r2SCAN gives tetragonal La$_2$O$_6$PbTi [P4/mmm] (remark: doubtful) a DOS near E$_F$ (about ±0.2 eV) of 0.473 states/eV per atom.